{"formula": "MnCuAuZn", "sg": "F-43m", "xc": "DFT (r2SCAN)", "nearest neighbours (Cu–Au) [Å]": 2.65, "nearest neighbours (Mn–Cu) [Å]": 2.65, "nearest neighbours (Mn–Zn) [Å]": 2.65}